Computed values

RPBE gives paired Ta and Si vacancies in hexagonal TaSi2 [P6_222] (remark: the same calculation in r2SCAN missed its lab check on diffusion in compounds; a lower path may exist) a migration barrier perpendicular to the c axis of 2.75 eV, an activation enthalpy of diffusion perpendicular to c, ΔH_f + ΔH_m, at stoichiometry and 300 °C of 6.27 eV, a migration energy along the c axis of 2.75 eV and a c-axis diffusion activation energy Q, E_f + E_m, stoichiometric composition at 300 °C of 6.27 eV.
DFT-r2SCAN predicts that N on P's site next to a vacancy of P in zinc-blende InP [F-43m] (charge +3, Cs symmetry, local vibrational mode: the 3rd highest of 3) has a change in harmonic vibrational frequency on ¹⁵N labelling of the ¹⁴N atom of the defect of -12.0 cm⁻¹.
binary-encounter-Bethe (BEB) theory on Hartree-Fock orbitals with an ωB97M-V threshold predicts that gaseous AlO2 (name: aluminium dioxide) (remark: not checked against measurements) has a σ_ion (total, electron impact, 100 eV) of 5.46 Å², a σ_ion (total, electron impact, 200 eV) of 4.55 Å², a σ_ion (total, electron impact, 500 eV) of 2.78 Å² and a σ_ion (total, electron impact, 1000 eV) of 1.71 Å².
DFT-PBEsol predicts that orthorhombic SrNiGe2 [Cmcm] (r²SCAN geometry, c < a < b setting) has a mean Fermi velocity v_F of 5.53 ×10⁵ m/s.
harmonic transition-state theory on rev-vdW-DF2 gives the Langmuir–Hinshelwood step acac(a) + CH3OH(a) → Hacac(a) + CH3O(a) over Rh(111) (Hacac: acetylacetone (enol), acac: acetylacetonate) (remark: this method missed its lab check on barriers; a lower minimum lies just before the saddle) a log10 of the forward rate constant in s⁻¹ at 200 °C, per site at unit coverages of 9.6, a log10 of the forward rate constant in s⁻¹ at 300 °C, per site at unit coverages of 9.9 and a log10 of the forward rate constant in s⁻¹ at 400 °C, per site at unit coverages of 10.1.
optB86b-vdW gives a 5-layer stack of BN in Ab Bc Cb Ac Ca stacking (stacking listed bottom to top, anions in uppercase) (remark: not checked against measurements) an E_VBM − E_vac (top side) of -6.009 eV and a CBM energy referenced to the top-surface vacuum level of -1.899 eV.
HSE06 ΔSCF on r2SCAN+rVV10 geometries predicts that an N atom (in C6H19N3Sn; bonded to H, 2 C and Sn; donating an H bond to O) of reacted Sn(NMe2)4 (split into C6H19N3Sn (with H from the slab, on Si) and C2H6N (on Si)) on Si(100)-(2×1), with one OH and one H on each dimer, and every OH on the same side of the row (coverage 0.85 per nm²) (remark: its lab check passed, but had no case like this; other products may be lower) has an E_B(N 1s) (adsorbate-free surface E_vac = 0, calibrated to one experimental line) of 404.40 eV.
DFT-HSE06 predicts that Ru on Hf's site in HfSiO4 [I41/amd] has a most positive stable charge state of 2 e and a lowest stable charge state of -4 e.